DFT-r2SCAN predicts that Y$_{2}$AgZn$_{5}$ (space group Cmcm) has a resistivity times mean free path along worst axis of 34.0 ×10⁻¹⁶ Ω m².

r2SCAN+U gives CsRb$_{2}$NpCl$_{6}$ (space group P2$_{1}$/c) an energy above hull of 31 meV/atom and a density of 3.36 g/cm³.

DFT-r2SCAN gives Mg$_{14}$NbSb (space group P$\bar{6}$m2) a quadrupole coupling size (Sb) of 27.7 MHz and a highest NQR line (Sb) of 8.30 MHz.

DFT-r2SCAN gives LaRuRh$_{2}$B (space group P4/mmm) a mean Bader charge (La) of 1.44 e, a mean Bader charge (Ru) of -0.31 e, a mean Bader charge (Rh) of -0.45 e and a mean Bader charge (B) of -0.23 e.

DFT-r2SCAN gives Ca2CuAl3 (space group P63/mmc) a unscreened plasma energy of free electrons of 3.64 eV, a least unscreened plasma energy over polarisations of 3.07 eV, a lowest plasmon of 13.17 eV, a sunlight absorbed by an opaque piece of 36 %, a daylight through a 10 nm film of 22 % and a width of hyperbolic range of 0.00 eV.

DFT-r2SCAN predicts that MgRhAsO$_{6}$ (space group P$\bar{3}$1c) has a magnetic moment of 0.00 μB/atom.

DFT-r2SCAN gives LaCoCuGa2 (space group P4/nmm) a states at the Fermi level of 0.47 per eV per atom.

r2SCAN+rVV10 predicts that KSr2YI8 (space group P2/m) has a nearest neighbours (Y–I) of 3.01 Å, a nearest neighbours (Sr–I) of 3.20 Å and a nearest neighbours (K–I) of 3.33 Å.